DFT results

According to HSE06, orthorhombic Al4PtNiCo6Ir4 (Fmmm, orthorhombic) (remark: doubtful: it includes the strain energy of another functional's geometry) has an energy of mixing from Ir2Co3NiAl2 and Ir2Co3PtAl2 in the Pmmm structure of 4.834 meV/atom.